NaLuSb2O6 (space group R3) / LDA / average high-frequency dielectric constant 4.545 / n_avg (long-wavelength limit, mean over directions) 2.132 / birefringence Δn (ne − no) 0.002
C2KNa (space group Pmmn) / r²SCAN / average high-frequency dielectric constant 2.597 / n_avg (long-wavelength limit, mean over directions) 1.611
Cl5NbRb2Se (space group I4mm), under 6 GPa pressure / GGA-PBEsol (remark: doubtful) / average high-frequency dielectric constant 5.132 / n_avg (long-wavelength limit, mean over directions) 2.265
Cs3TaS4 (space group I-43m), on the lattice of Tl3TaS4 / EV93 / average high-frequency dielectric constant 4.057 / n_avg (long-wavelength limit, mean over directions) 2.014 / birefringence Δn (ne − no) 0.000
CsK2H2F (space group Immm) / r²SCAN / average high-frequency dielectric constant 2.426 / n_avg (long-wavelength limit, mean over directions) 1.558
Al2GaIn3P6 (space group P3m1) / GGA-PBEsol (remark: doubtful) / average high-frequency dielectric constant 9.867 / lattice thermal conductivity (κxx + κyy + κzz)/3 at 300 K 25.39 W/(m K) / phonon thermal conductivity κph in the plane normal to c at 300 K 29.88 W/(m K) / phonon thermal conductivity along the c-axis at 300 K 16.41 W/(m K) / mean phonon thermal conductivity κph at 300 K, excluding phonon-isotope scattering 25.55 W/(m K) / n_avg (long-wavelength limit, mean over directions) 3.141
Na3O6ScY2 (space group C2/m) / r2SCAN+D3(BJ) / average high-frequency dielectric constant 3.426 / n_avg (long-wavelength limit, mean over directions) 1.851
BaH6IrLi (space group F-43m) / GGA-PBEsol / average high-frequency dielectric constant 4.062 / n_avg (long-wavelength limit, mean over directions) 2.015 / birefringence Δn (ne − no) 0.000 / min. optical phonon freq. at Γ (imag. as negative) 33.37 cm^-1